Simulation summary

[r2SCAN+rVV10] RuAl(110) (clean surface), surface Al atom (bonded to 6 Ru and 4 Al, and to Cl and P of the adsorbate; level with the adsorbate-free surface's top heavy atom; one of 2 alike) beside reacted PCl3 (split into P (on Al and Ru) and 3 × Cl (on Al and Ru)), surface concentration Γ = 1.00 nm⁻² (remark: other products may be lower): min. Al-Ru bond distance = 2.50 Å, longest Al–Ru bond length = 2.65 Å, shortest Al–Al bond = 2.91 Å, largest bonded Al–Al distance = 2.99 Å, bond length between surface Al and adsorbate Cl = 2.36 Å, bond length between surface Al and adsorbate P = 2.66 Å